Within HSE06, the (Al_Si + Ti_Hf) complex in HfSiO₄ (I4₁/amd, No. 141) (charge +2, spin 3/2, about C1 symmetry, nucleus: O with 1 Si at 1.63 Å, 1 Hf at 2.27 Å and 1 Ti at 2.30 Å, 4.04 Å from the atom with the most spin) is found to have an isotropic hyperfine interaction with the oxygen-17 nucleus of -24.7 MHz, an axial component of the ¹⁷O hyperfine tensor, (A∥ − A_iso)/2 of -18.0 MHz, a ¹⁷O C_Q of 4.35 MHz, an electric field gradient asymmetry parameter of 0.77, a net unpaired spin inside the atomic Voronoi polyhedron of 0.347 electrons and a N_s↑ − N_s↓ in the atom's PAW sphere of 0.011 electrons.